* amorphous InGaZnO4 quenched at 3 K/ps, O atom (neighbours Ga at 1.80 Å (which has 4 O), Zn at 1.94 Å (4 O), Zn at 1.95 Å (4 O)), defect-free, quenched sample 1, 1 eV broadening, energy scale calibrated to ZnO's measured peak: LAK with a full core hole on r²SCAN geometries (remark: such values missed their lab check; a learned potential made the glass) O K-edge absorption threshold (taken at a cross-section of 0.25 Mb) 532.22 eV, normalized first moment of the O K-edge XAS spectrum over 528–548 eV 538.66 eV, photon energy of the 1st of 3 absorption maxima at the oxygen K edge 534.3 eV, position of the 2nd of 3 oxygen K-edge absorption peaks 536.4 eV, energy of the 3rd of 3 peaks in the O K-edge XAS spectrum 544.9 eV